crystal; space group; functional; n⊥c (λ = 589 nm); refractive index along the c axis at 589 nm
Rb₄SiS₄; P4₂/nmc; r2SCAN+rVV10 shifted to the HSE06 gap; 1.91; 1.90